Formula & Symmetry & Method & Electron effective mass [mₑ] \\
\hline
AsNaO5Zr & C2/c & GGA-PBEsol & 0.54 \\
KNaRb2Se2 & P4mm & r²SCAN & 0.30 \\